## bcc Mo Σ3(111)[1-10] symmetric tilt grain boundary with interstitial B, 0.17 nm² of GB area per B atom, stretched perpendicular to the GB plane at 0 K, in-plane lattice parameters fixed, bicrystal of 30 sites, 4.5 Å minimum width, GBs 14 Å apart, strain measured from the undoped bicrystal length, tension taken as positive
DFT (PBEsol) results
normal stress at 18% elongation: 35.2 GPa